Simulation summary

TaMoCN (P3m1, #156), (101̄1) surface plane by r2SCAN → surface energy σ 3.20 J m-2
Ti₃W (Fm3̄m, #225), (110) surface plane by r2SCAN → surface energy σ 2.06 J m-2
Ni₃Rh₈ (C2/m, #12), (201̄) surface plane by r2SCAN → surface energy σ 2.52 J m-2
Cs₅V₂Se₆ (C2/m, #12), (111) surface plane by PBEsol (remark: perhaps lowered by a distortion) → surface energy σ 0.15 J m-2
CuSCN (copper(I) thiocyanate) (P6₃mc, #186), (112̄0) surface plane by r2SCAN → surface energy σ 0.11 J m-2
K₄Dy₃BiS₈ (R3̄m, #166), (0001) surface plane by r2SCAN → surface energy σ 0.57 J m-2
CuAuAl₂Te₄ (I4̄2m, #121), (001) surface plane by r2SCAN → surface energy σ 0.36 J m-2
scheelite-type barium molybdate, (112) surface plane by r2SCAN → surface energy σ 0.50 J m-2
LiMoN₂ (P6₃/mmc, #194), (101̄3) surface plane by r2SCAN → surface energy σ 1.13 J m-2
zincospiroffite (Zn₂Te₃O₈), (111) surface plane by r2SCAN → surface energy σ 0.37 J m-2
LuNiC₂ (Cm, #8), (010) surface plane, ISPIN = 1 by r2SCAN → surface energy σ 1.99 J m-2
Nb₂CoB₂ (P4/mbm, #127), (301) surface plane by r2SCAN → surface energy σ 3.20 J m-2
hexagonal diamond silicon, (0001) surface plane by r2SCAN → surface energy σ 1.80 J m-2 [measured: Si (Fd-3m): surface energy 1.24 J/m² (single crystal, solid-vapour)]
BaFe3PtSb12 (R-3), (02-21) surface, no spin by r2SCAN → surface energy σ 0.93 J m-2
Ta₂BeB₂ (P4/mbm, #127), (310) surface plane by r2SCAN → surface energy σ 2.71 J m-2
TiRhPt₆BeSi (Imm2, #44), (100) surface plane by r2SCAN → surface energy σ 2.25 J m-2
HfTiN₂ (P4/mmm, #123), (110) surface plane by r2SCAN → surface energy σ 1.56 J m-2
TiTa₂O₆ (P4₂/mnm, #136), (110) surface plane by r2SCAN → surface energy σ 0.84 J m-2
Li₅Ga₂Al₂ (P3̄m1, #164), (0001) surface plane by PBEsol → surface energy σ 0.71 J m-2
Mg₂HgTe₃ (I4̄m2, #119), (001) surface plane, alternative termination by r2SCAN+rVV10 (remark: may be polar) → surface energy σ 1.13 J m-2
Mg₂Cd₈Sb₃As₁₇ (C2, #5), (102̄) surface plane by r2SCAN+rVV10 (remark: perhaps lowered by a distortion) → surface energy σ 0.73 J m-2
Zr₂CoCuGe₂ (I4̄2d, #122), (103) surface plane, ISPIN = 1 by r2SCAN → surface energy σ 2.17 J m-2
Ti₄N₃ (P2/c, #13), (111) surface plane by r2SCAN → surface energy σ 2.29 J m-2
Li6Ag3Sn (P4/mmm), (105) surface by r2SCAN → surface energy σ 0.61 J m-2
Be₇SnTe₈ (P3m1, #156), (112̄0) surface plane by PBEsol → surface energy σ 0.44 J m-2
(SF3)(BF4) (Pnma), (001) surface by r2SCAN → surface energy σ 0.07 J m-2
Re₄Al₃ (I4/mmm, #139), (107) surface plane by r2SCAN → surface energy σ 1.99 J m-2
CdBe₂Te₃ (Cmc2₁, #36), (310) surface plane by r2SCAN+rVV10 → surface energy σ 0.44 J m-2
Ga₃AsS₃ (P6₃mc, #186), (112̄2) surface plane by r2SCAN+rVV10 (remark: may be polar) → surface energy σ 0.81 J m-2
Hf₂CN (P4/mmm, #123), (110) surface plane by r2SCAN → surface energy σ 1.69 J m-2
Ni₂B (dinickel boride) (Fm3̄m, #225), (100) surface plane, ISPIN = 1 by r2SCAN → surface energy σ 2.55 J m-2
ZnAs₂ (zinc diarsenide) (I4₁22, #98), (110) surface plane by r2SCAN → surface energy σ 0.51 J m-2